DFT results

Q: What does r²SCAN give for the (112) surface plane of PdCu5Ga2 (P-4m2)?
A: The surface energy per unit area is 1.27 J/m².

Task: estimate the r²SCAN result for Th3Ru (Cmcm).
Answer: shear modulus 35 GPa and Young's modulus 91 GPa

Task: estimate the r²SCAN result for CoPd15Se32 (P-1).
Answer: heat of formation -0.30 eV/atom

Q: What does r²SCAN give for BaTi(PO4)2 (C2/m)?
A: The bulk modulus B is 70 GPa.

Task: estimate the r²SCAN result for the (102) surface plane of PbLaO (P4/nmm) (remark: on (102), N next to La, H to O).
Answer: r2SCAN dissociative adsorption energy of NH3 (adjacent fragments) -0.52 eV

Task: estimate the r2SCAN+rVV10 result for Pb3GeTe4 (P4/mmm).
Answer: cell volume per atom 32.5 Å³ per atom

Q: What does r²SCAN give for CaSn4Te5 (I4/m)?
A: The magnetic moment is 0.00 μB/atom.

Q: What does r2SCAN+rVV10 give for W3TeO12 (P1)?
A: The density is 7.39 g/cm^3, the energy relative to the most stable decomposition products is 13 meV atom⁻¹ and the cohesive energy is 5.86 eV/atom.

Task: estimate the r2SCAN+rVV10 result for Sr (Im-3m).
Answer: elongation of the crystal's equilibrium form 1, flatness of the equilibrium crystal shape 1, Wulff-shape surface energy Σγ_hkl A_hkl/ΣA_hkl 0.449 J/m², E_f of a 5 nm nanoparticle 0.205 eV/atom and sphericity of the Wulff shape 0.96

Q: What does the Bethe-Salpeter equation (on r2SCAN's bands) give for Ca3Ta2O8 (I41/a) (gap: HSE06)?
A: The S1 exciton binding energy (BSE) is 1.283 eV, the energy separation from S1 to the first bright excitonic state is 239 meV, the E(first non-dark singlet) − E(S1) is 14 meV, the first bright exciton's total oscillator strength is 0.14 per nm³, the oscillator strength of the first bright exciton along its strongest polarization direction is 0.2 per nm³ and the singlet–triplet energy gap ΔEST is 293.8 meV.

Task: estimate the r2SCAN+rVV10 result for La5CS4 (I4/m).
Answer: density 5.64 g/cm^3, energy relative to the most stable decomposition products 13 meV atom⁻¹, cohesive energy 6.13 eV/atom and D(EF) 0.41 per eV per atom

Q: What does r²SCAN give for the (100) surface of Sc5Hf5Ge6 (Amm2)?
A: The molecular CH4 adsorption energy (DFT, r2SCAN) is -0.31 eV.

Task: estimate the r²SCAN result for CaRuSi (P4/nmm).
Answer: calculated electronic band gap 0.00 eV

Q: What does r2SCAN+rVV10 give for the (001) surface plane of Bi3O2S3 (I4/mmm)?
A: The IP is 4.74 eV.

Q: What does r²SCAN give for a N interstitial defect (N_{i}) in CaGd4O7 (P-1)?
A: The ΔM_tot of the cell on adding one N atom is -1 μ_B.

Q: What does r²SCAN give for CaLa2Se4 (I-42d)?
A: The magnetic moment is 0.00 μB/atom.